Within HSE06, orthorhombic sodium strontium cadmium antimonide (Na₂SrCdSb₂) (Pmc2₁) is found to have a computed E_g of 0.77 eV.

Within r2SCAN, Lu2RhIr (Fm-3m) (wavelength: 633, thickness: 10) is found to have a chroma C* of 34, a solar absorptance of a flat surface of 36 %, a T_vis (daylight, 10 nm thick film) of 46 %, a hyperbolic window width ΔE of 0.00 eV and a polarised reflectance contrast ΔR at 633 nm of 0 points.

Within r2SCAN, trigonal Ag₂Sb₄Te₃ (P3̄m1) is found to have a hyperbolic window width ΔE of 0.00 eV, a chroma C* of 4, a CIE L* of 86, a redness (a*) of 3, a b* value of -3 and a lowest of the three principal plasma energies of 5.15 eV.

Within r2SCAN+rVV10, tetragonal Sr-Cd-Al compound SrCd₂Al₂ (I4/mmm) is found to have a formation energy from the elements of -0.23 eV/atom.

hexagonal vanadium tungsten aluminum carbide (VW₂AlC₂) (P6₃/mmc) was studied in r2SCAN, where its formation energy from the elements equals -0.20 eV/atom.

tetragonal potassium manganese antimonide (KMnSb) (P4/nmm) was studied in r2SCAN+rVV10, where its electron density-of-states effective mass equals 3.46 m₀, its electron effective mass in the lightest direction equals 1.26 m₀, its maximum directional electron effective mass equals 1.40 m₀, its energy separation to the next conduction band at the CBM equals 0.44 eV, its hole density-of-states effective mass equals 3.58 m₀ and its lowest hole effective mass in any crystal direction equals 0.51 m₀.

orthorhombic Ca-Rh-In compound CaRhIn (Pnma) was studied in r2SCAN, where its magnetic moment per atom equals 0.00 μB per atom.

Ce2N2S (P-3m1) (temperature: 300) was studied in Boltzmann equation in PET-OMat, on a structure that the potential relaxed and DFT didn't, where its average κ_L at 300 K (MLIP, BTE) equals 12.35 W m-1 K-1, its maximum directional lattice thermal conductivity κ_lat at T = 300 K (BTE with MLIP force constants) equals 14.02 W m-1 K-1, its κ_L along the lowest-κ direction at 300 K (MLIP, BTE) equals 9.02 W m-1 K-1, its ratio of maximum to minimum directional lattice thermal conductivity at 300 K from the Boltzmann transport equation with a machine learning interatomic potential equals 1.55, its isotropic average of κ_l at 300 K in the absence of isotopic disorder (MLFF-based Boltzmann transport calculation) equals 12.40 W m-1 K-1 and its mean frequency-normalised phonon linewidth at 300 K from MLIP-based Boltzmann transport equals 1.5 %.